formula, functional, Ir-H distance in the transition state (breaking bond) [Å], magnitude of the transition state's imaginary frequency (rigid slab) [cm-1], net Bader charge on the adsorbate in the transition state [e], zero-point correction to the forward barrier [eV]
the reaction IrH* → Ir* + H* on Si-terminated IrSi(011) (axes b < a < c), rev-vdW-DF2, 3.56, 514, -1.34, -0.04
dissociation of adsorbed IrH(CO) into adsorbed Ir(CO) and H on Ir(111), rev-vdW-DF2, 2.94, 379, -0.06, -0.07